Calculated properties

orthorhombic NiCoB2 (Amm2, #38) | PET-OMat-S (machine-learned potential) | bulk modulus: 275 GPa
Zr2Si (P4/nmm) | TM | DOS within ~0.2 eV of E_F: 0.633 states/eV per atom